Simulation summary

ligand redistribution SnCl2(g) + Ga(CH3)3(g) → Sn(CH3)Cl(g) + Ga(CH3)2Cl(g)
functional: ωB97X-D3(BJ)
R_Sn–Cl (reacting bond in reactant 1): 2.35 angstrom
Mayer bond order (MBO) of the reactive Sn–Cl bond in the first reactant: 1.01
q(Sn) (Hirshfeld, reactant 1): 0.49 e
R_Ga–C (reacting bond in reactant 2): 1.97 angstrom
Mayer bond index for the Ga-C bond that reacts in the second reactant: 1.03
Hirshfeld charge at the Ga center of the second reactant: 0.52 e